First-principles data

1. V$_4$HfMg$_{12}$O$_{18}$ in P2/m, monoclinic: r2SCANh calculated bandgap 1.51 eV
2. Sc$_6$C$_2$O$_2$N in C2/m, monoclinic: DFT-r2SCAN ρ 3.94 g/cm3, energy above the convex hull of competing phases 10 meV atom⁻¹, atomisation energy per atom 6.49 eV atom⁻¹, D(E$_F$) 0.18 per eV per atom
3. Cu$_3$Pd$_2$ in P4/m, tetragonal: DFT-r2SCAN V/N 12.9 Å³ per atom
4. HfTiC2 in R-3m: DFT-r2SCAN electrical resistivity of a square nanowire 8 nm wide at room temperature (r2SCAN) 45.3 micro-ohm cm
5. Rb2PdBi2 in Cmcm: r2SCAN+rVV10 calculated bandgap 0.62 eV
6. Rh$_4$Sc$_2$O$_9$ in P-3c1, trigonal: DFT-r2SCAN ρ 6.51 g/cm3, energy above the convex hull of competing phases 54 meV atom⁻¹, atomisation energy per atom 5.52 eV atom⁻¹
7. ZrN in P6$_3$/mmc, hexagonal: DFT-r2SCAN ρ 7.23 g/cm3, atomisation energy per atom 7.18 eV atom⁻¹, D(E$_F$) 0.099 per eV per atom; vs expt.: ZrN (Fm-3m): density = 7.35 g/cm³ (theoretical full density); ZrN (NaCl type, Fm-3m): cohesive energy = 7.25 eV per atom
8. CsCl-type CuLu: r2SCAN+rVV10, from the optical spectrum Drude plasma frequency 5.75 eV
9. SnRhSbO$_6$ in Cmmm, orthorhombic: DFT-r2SCAN calculated smallest valence-to-conduction band separation at the same k-point 0.78 eV
10. BiCs in P2$_1$2$_1$2$_1$, orthorhombic, temperature: 300: r2SCAN+rVV10 c-axis lattice thermal conductivity at room temperature from the Boltzmann transport equation with r2SCAN 0.20 W/(m K)
11. Cd3ZnSe4 in P-43m: r2SCAN+rVV10 E$_f$ -0.74 eV atom⁻¹
12. LiGe(211) in P4/mmm, tetragonal: DFT-r2SCAN γ$_{surf}$ 0.57 J m⁻²
13. Ti2V2W2MoZn in P4mm: DFT (LDA) total magnetic moment per atom 0.00 μ_B/atom
14. VB$_3$(40-1) in C2/m, monoclinic: DFT-r2SCAN work function φ 4.77 eV
15. Ag$_7$CuMg$_8$Sb$_8$(010) in C2, monoclinic: r2SCAN+rVV10 γ$_{surf}$ 0.72 J m⁻²
16. SnIn$_4$ in R-3m, rhombohedral, start: r²SCAN: G₀W₀@r2SCAN G0W0 electron lifetime at 2 eV 11.0 fs, electron IMFP at 2 eV (G0W0) 16.0 nm, G0W0 quasiparticle lifetime of holes 2 eV below the Fermi level 13.2 fs, hole IMFP at 2 eV (G0W0) 16.0 nm, electron IMFP at 5 eV (G0W0) 3.1 nm
17. ordered Sn$_{0.75}$Ge$_{0.25}$(101) in P-4m2, tetragonal: DFT-r2SCAN γ$_{surf}$ 0.71 J m⁻²
18. NbTaCdO$_6$ in P3, trigonal: DFT-r2SCAN ρ 6.98 g/cm3, energy above the convex hull of competing phases 39 meV atom⁻¹, atomisation energy per atom 6.25 eV atom⁻¹
19. ZrY$_4$N$_3$Cl$_4$ in R-3m, rhombohedral: r2SCAN+D4 intermediate principal plasma energy normalized to the largest 1, flat-surface absorptance averaged over the solar spectrum 55 %
20. V$_4$ThO$_{12}$ in Pbcn, orthorhombic: DFT-r2SCAN total magnetic moment per atom 0.00 μ_B/atom
21. Al$_{10}$As$_4$S$_9$ in R3, rhombohedral: DFT-HSE06 calculated bandgap 3.05 eV
22. Sc$_2$Si$_3$ in P6/mmm, hexagonal: DFT-r2SCAN E$_f$ -0.57 eV atom⁻¹
23. TbAlB4 in P6/mmm: DFT-r2SCAN (remark: 4f moments left out) total magnetic moment per atom 0.00 μ_B/atom
24. half-Heusler PtMgSb: r2SCAN, for the best-conducting or the mean polarisation energy ħω_pl of the lowest plasma resonance (highest-conductivity or mean polarisation) 2.15 eV
25. LiK$_2$AsO$_4$ in P2$_1$, monoclinic: DFT-r2SCAN energy above the convex hull of competing phases 13 meV atom⁻¹
26. ordered ZnI$_{1.5}$Br$_{1.5}$(110) in C2, monoclinic: DFT-r2SCAN γ$_{surf}$ 0.18 J m⁻²
27. Cd4ZnS5 in I-4: r2SCAN+rVV10 G 19 GPa, elastic modulus 52 GPa
28. Cs5Ta2Nb3O10F10 in Cm: DFT-r2SCAN ρ 5.17 g/cm3, energy above the convex hull of competing phases 8 meV atom⁻¹, atomisation energy per atom 5.70 eV atom⁻¹
29. Sr3In2O6 in I4/mmm: DFT-HSE06 total magnetic moment per atom 0.00 μ_B/atom
30. Sn$_2$Cs$_4$Br$_3$Cl$_9$ in P4mm, tetragonal: DFT-r2SCAN V/N 33.3 Å³ per atom
31. Al$_4$O$_{11}$As$_2$ in R32, rhombohedral: r2SCAN+D4 calculated difference between the minimum direct gap and the fundamental band gap of the freestanding monolayer 0.00 eV, ionisation energy of a free-standing layer 10.12 eV, ΔE$_{vac}$ across an isolated layer 0.00 eV, calculated bandgap difference ΔE$_g$ (isolated layer minus bulk crystal) 1.03 eV, 2D magnetization M$_{2D}$ of a freestanding layer 0 μB per nm²
32. NdPrTe$_2$ in R-3m, rhombohedral: r2SCAN+rVV10 (remark: 4f moments left out) total magnetic moment per atom 0.00 μ_B/atom